Simulation summary

Task: estimate the optB88-vdW result for SrRh4P3 in P4/mmm (under +2.4% shear between [110] and [001]).
Answer: electronic density of states near the Fermi level (within about 0.2 eV) 0.357 states/eV per atom

Q: What does PET-OMAD-S (machine-learned potential) give for ordered ZnSn0.5Si0.5Bi2 in I-4?
A: The bulk modulus is 43 GPa.

Q: What does TPSS give for NiPdHg2 in P4/mmm?
A: The calculated band-gap energy is 0.00 eV.

Q: What does PET-OMat-S (machine-learned potential) give for Sc3Pd2Hg in P4/mmm?
A: The bulk modulus is 95 GPa.